Calculated properties

crystal & symmetry & functional & elastic stiffness c44 [GPa] & polycrystalline Poisson's ratio ν (Hill average) & longitudinal acoustic velocity (polycrystalline average) [km/s] & transverse acoustic velocity v$_T$ in polycrystalline form [km/s] & elastic-constant Debye temperature T$_D$ [K] \\
\hline
CoAgSn$_4$ & P4/mmm, no. 123 & MACE-MPA-0 (machine-learned potential) & 16.15 & 0.353 & 3.532 & 1.684 & 198.0 \\
Cu$_2$HgPbS$_4$ & I$\bar{4}$2m, no. 121 & PET-OMat-S (machine-learned potential) & 26.80 & 0.347 & 3.748 & 1.814 & 214.1 \\